[HSE06 on r2SCAN geometries] monoclinic HfO2(-111), OH-terminated with 2.3 terminal and 2.3 bridging groups per nm², to which 0.8 HF per nm² were added, recoil ejection of F from the surface, kick along the outward normal to the F atom, which has 1 F-Hf bond to the surface and lies 0.16 Å below the highest atom, 1.31 nm² cell at 0 K (remark: not checked against measurements): frozen-atom removal energy (to take neutral F far away with every atom frozen) = 7.01 eV